reaction cyclo[C(CHC)CHCHCHCH]* → CHCHCHC(CH)CHC* on Rh(111) precovered with 3.0 I per nm², 1.01 nm² of surface per periodic cell / RPBE//rev-vdW-DF2 (remark: not checked against measurements) / ΔE of reaction with adsorbates at infinite separation 0.95 eV
WO(OH)* fragmentation step giving WO* + OH* on an W(110) slab / optB88-vdW//rev-vdW-DF2 (remark: this method puts whole depositions too far uphill) / ΔE of reaction with adsorbates at infinite separation 0.78 eV
pristine Cu(110) surface, etch step Cl2(g) → 2 Cl (each on 2 Cu) (Cl2 breaking its Cl-Cl bond), simulation cell with a 1.08 nm² cross-section parallel to the surface / RPBE//r²SCAN+rVV10 (remark: not checked against measurements) / reaction energy with the separated reactants as the zero of energy -3.70 eV
Ir(C<sub>2</sub>H<sub>5</sub>)F<sub>5</sub> + H → IrF<sub>5</sub> + C<sub>2</sub>H<sub>6</sub> reaction with all species adsorbed on Ir(111) / RPBE//rev-vdW-DF2 (remark: this method puts whole depositions too far uphill) / ΔE of reaction with adsorbates at infinite separation 0.05 eV
reaction Ru(CH3C(O)CHC(CH2)O)(acac)2* → Ru(acac)2* + CH3C(O)CHC(CH2)O* on Ru(10-15), acac: acetylacetonate / rev-vdW-DF2 (remark: this method puts whole depositions too far uphill) / ΔE of reaction with adsorbates at infinite separation -1.15 eV
the reaction TiCpCl3* → TiCl3* + (Cp)* on Si-terminated TiSi(210) (axes b < c < a) / r²SCAN+rVV10//rev-vdW-DF2 (remark: this method puts whole depositions too far uphill) / ΔE of reaction with adsorbates at infinite separation -0.28 eV
Si<sub>0.5</sub>Ge<sub>0.5</sub>(100)-(2×1) with the dangling bond of each dimer atom saturated by one H, reaction Ge-H* + HfCl4 → Ge-Cl* + HfHCl3, cell footprint 1.22 nm² / ωB97M-V//r²SCAN+rVV10 (remark: not checked against measurements; one random arrangement of the alloy) / E(adsorbed products) − E(separated reactants) 0.41 eV / reaction energy including product desorption, relative to the separated reactants 1.26 eV / energy cost of desorbing the volatile by-product 0.86 eV
MoO(OH)* dissociation to MoO<sub>2</sub>* and H* on the Mo/N termination of β-Mo<sub>2</sub>N(001) / RPBE//rev-vdW-DF2 (remark: this method puts whole depositions too far uphill) / ΔE of reaction with adsorbates at infinite separation -0.49 eV
C<sub>2</sub>H<sub>5</sub>* → C<sub>2</sub>H<sub>4</sub>* + H* on Co/Si-terminated CoSi<sub>2</sub>(110) / r²SCAN+rVV10//rev-vdW-DF2 (remark: not checked against measurements) / ΔE of reaction with adsorbates at infinite separation -0.25 eV
bare GaN(10-10) surface, reaction MoO2Cl2 → MoO2Cl* + Cl* (dissociative adsorption), cell cross-section 0.99 nm² parallel to the surface / RPBE//r²SCAN+rVV10 (remark: not checked against measurements) / reaction energy with the separated reactants as the zero of energy, to the product -1.72 eV
bare WC(0001), ending in W, reaction MoCl5 → MoCl4* + Cl*, cell footprint 0.88 nm² / rev-vdW-DF2//r²SCAN+rVV10 (remark: not checked against measurements) / reaction energy from the separated reactants to the adsorbed products, with the surface annealed -6.45 eV
α-cristobalite SiO<sub>2</sub>(101) surface with a single-silanol density of 4.9 nm⁻², reaction O-SiMe3* + OH → O-SiMe2(CH2)* + H2O (hydrogen abstraction by a radical; following O-H* + SiMe3(NMe2) → O-SiMe3* + HNMe2; the grafted Si is bonded to one O of the surface), cell cross-section 1.63 nm² parallel to the surface / rev-vdW-DF2//r²SCAN+rVV10 (remark: not checked against measurements) / E<sub>rxn</sub> (separated products vs. separated reactants) -0.89 eV / energy of the adsorbed products relative to the separated reactants, before desorption -1.00 eV / energy needed to release the adsorbed product into the gas phase 0.11 eV
the reaction Al(CH3)2ClI* → Al(CH3)2Cl* + I* on Al-terminated γ-TiAl(110) / RPBE//rev-vdW-DF2 (remark: this method puts whole depositions too far uphill) / ΔE of reaction with adsorbates at infinite separation 0.02 eV
reaction AlCpCl* → AlCl* + (Cp)* on Al-terminated Al3Ti(110) / optB88-vdW//rev-vdW-DF2 (remark: this method puts whole depositions too far uphill) / ΔE of reaction with adsorbates at infinite separation 0.39 eV
amorphous SiC:H dielectric whose H atomic fraction is 42% (represented by Si<sub>40</sub>C<sub>44</sub>H<sub>60</sub>), reaction Si-H + HF → Si-F + H2 of one molecule with one Si-H bond, lowest-lying among such bonds considered / rev-vdW-DF2 on r²SCAN+rVV10 geometries (remark: the same calculation in r2SCAN+rVV10 missed its lab check on reaction energies; the glass is a bond-switching model) / overall reaction energy from the separated molecule and glass to the reacted glass and gaseous by-product (negative if exothermic) -1.44 eV
a-Al<sub>2</sub>O<sub>3</sub> (7.2 OH/nm²), reaction O-H* + MoO2Cl2 → O-MoO2Cl* + HCl at a full inhibitor layer of HCOOH (bound by HCOOH + OH* → CHO2* + H2O; 4.5 per nm²), cell footprint 1.11 nm² / rev-vdW-DF2//r²SCAN+rVV10 (remark: not checked against measurements; one patch of a glass that a learned potential made; the slab has a lower form) / E(adsorbed products) − E(separated reactants) 0.75 eV / reaction energy including product desorption, relative to the separated reactants 0.58 eV